{"compound": "RbTbS2", "space_group": "R-3m, #166", "system": "neutral rubidium monovacancy (V_Rb), supercell size: 28 atoms, reference: pure elements", "method": "MACE-MPA-0 (machine-learned potential)", "formation enthalpy [eV]": 2.38}
{"compound": "Be2Zn4SeTe5", "space_group": "Cm, #8", "system": "neutral zinc monovacancy (V_Zn) (site 3 of 4), supercell size: 36 atoms, reference: pure elements", "method": "DFT (PBEsol)", "formation enthalpy [eV]": 1.82}
{"compound": "Cu2InAlO4", "space_group": "Pmma, #51", "system": "neutral indium self-interstitial (In_i), supercell size: 32 atoms, reference: pure elements", "method": "mBEEF", "remark": "doubtful: it includes the strain energy of another functional's geometry", "formation enthalpy [eV]": 3.95}
{"compound": "CdZn5S2Se4", "space_group": "P3m1, #156", "system": "neutral cadmium-on-zinc antisite defect (Cd_Zn) (site 4 of 5), supercell size: 36 atoms, reference: pure elements", "method": "r2SCAN meta-GGA", "formation enthalpy [eV]": 0.36}
{"compound": "Zr2Nb5C3", "space_group": "R-3m, #166", "system": "neutral zirconium monovacancy (V_Zr), supercell size: 40 atoms, reference: pure elements", "method": "MACE-MPA-0 (machine-learned potential)", "formation enthalpy [eV]": 2.59}
{"compound": "Cu2HfSe3", "space_group": "P21/m, #11", "system": "neutral selenium monovacancy (V_Se) (next to 3 Cu and 1 Hf), supercell size: 24 atoms, reference: pure elements", "method": "rVV10", "formation enthalpy [eV]": 2.74}
{"compound": "Ga4NP2As", "space_group": "Pmm2", "system": "neutral Ga vacancy (next to 4 P), 32-atom cell, from the pure elements", "method": "AM05", "remark": "doubtful: it includes the strain energy of another functional's geometry", "formation enthalpy [eV]": 3.82}
{"compound": "ordered Sn0.5Ge0.5Te", "space_group": "Pm, #6", "system": "neutral tellurium monovacancy (V_Te) (site 4 of 4), supercell size: 32 atoms, reference: pure elements", "method": "HSE06 hybrid DFT", "remark": "doubtful: it includes the strain energy of another functional's geometry", "formation enthalpy [eV]": 1.69}
{"compound": "BiSb2Te4", "space_group": "R-3m", "system": "neutral Sb-on-Te antisite (3-fold site), 28-atom cell, from the pure elements", "method": "rVV10", "formation enthalpy [eV]": -0.04}
{"compound": "SrLaPt2P2", "space_group": "P-3m1, #164", "system": "neutral lanthanum monovacancy (V_La), supercell size: 24 atoms, reference: pure elements", "method": "PET-OMat-S (machine-learned potential)", "formation enthalpy [eV]": 4.86}
{"compound": "Cd7HgSe7Te", "space_group": "P3m1, #156", "system": "neutral mercury-on-selenium antisite defect (Hg_Se) (site 6 of 7), supercell size: 48 atoms, reference: pure elements", "method": "PET-OMAD-S (machine-learned potential)", "formation enthalpy [eV]": 2.82}
{"compound": "orthorhombic TiNiSi", "space_group": "Pnma, #62", "system": "neutral nickel-on-titanium antisite defect (Ni_Ti), supercell size: 24 atoms, reference: pure elements", "method": "r²SCAN+rVV10", "formation enthalpy [eV]": 2.17}
{"compound": "Zn3In2Ge3N8", "space_group": "Cmm2, #35", "system": "neutral indium monovacancy (V_In) (site 1 of 2), supercell size: 32 atoms, reference: pure elements", "method": "DFT (PBEsol)", "remark": "doubtful: the cell, or its vacuum, may be too small for this result", "formation enthalpy [eV]": 3.05}
{"compound": "Ga6Al2P3As5", "space_group": "Pm", "system": "neutral As-on-Al antisite (site 1 of 2), 32-atom cell, from the pure elements", "method": "r2SCAN meta-GGA", "formation enthalpy [eV]": 2.93}
{"compound": "In3Al5N6P2", "space_group": "P3m1, #156", "system": "neutral aluminum-on-indium antisite defect (Al_In) (site 2 of 3), supercell size: 64 atoms, reference: pure elements", "method": "r2SCAN meta-GGA", "formation enthalpy [eV]": -2.83}
{"compound": "Zr7C2N5", "space_group": "P-1, #2", "system": "neutral nitrogen monovacancy (V_N) (site 1 of 3), supercell size: 28 atoms, reference: pure elements", "method": "optB88-vdW", "remark": "doubtful: it includes the strain energy of another functional's geometry", "formation enthalpy [eV]": 3.98}